DFT (r2SCAN) run on alpha-quartz SiO2 (P3221), vacancy of Si, net spin 0 μB at charge 0 and 1 μB at charge -1, in a metastable form at charge -1 (remark: a lower electronic state was found; one charge is never the lowest (negative U); such energies were too low in their lab check) finished: vertical optical transition energy for electron ionization at q = -1 = 6.08 eV, vertical emission energy for radiative hole capture at charge state -1 = 0.52 eV